Simulation summary

compound & space group & case & theory & ΔE_f [eV atom⁻¹] \\
\hline
monoclinic Zn2SnGeP4 & C2 & C2 order & DFT-HSE06 & -0.25 \\